Calculated properties

- Hg2SnGeSb4 [I-4]: GGA-PBEsol E_f 0.1 eV per atom
- ordered TaGe0.75Sn0.25 [#160]: HSE E_f 0.2 eV per atom
- ZrRhAs [F-43m]: GGA-PBEsol E_f -1.0 eV per atom
- LaAu4 [#139]: HSE E_f -0.6 eV per atom